DFT results

film of SiO2 on (001) Si0.75Ge0.25 fully strained to Si, O atom (bonded to 2 Si at 1.63 to 1.65 Å with an angle of 132°; 3.3 Å from the defect's centre; 1.8 Å into the amorphous SiO2 from the interface) at an O vacancy (charge 0; 0.3 Å into the Si0.75Ge0.25 from the interface) in a stack; HSE06 ΔSCF (remark: atoms' shifts narrowly missed their lab check; one small model of the interface; the alloy is an ordered stand-in); oxygen 1s binding energy minus its average over the interior of the amorphous SiO2 lacking the defect: -0.75 eV
InGaZnO4 (amorphous), O atom (of a hydroxyl; neighbours Ga at 1.92 Å (which has 4 O), In at 2.21 Å (6 O), Zn at 2.29 Å (5 O); H at 0.982 Å; 0.98 Å from the defect) at interstitial H (charge +1; as a hydroxyl; nearest metals Zn at 2.2 Å, Ga at 2.3 Å, In at 2.4 Å, In at 2.6 Å and Zn at 2.7 Å); r²SCAN ΔSCF (remark: a learned potential made the glass; without the cell's charged background, about 0.2 eV higher per unit of positive charge); ΔBE(O 1s) relative to the O mean in the defect-free film: 1.94 eV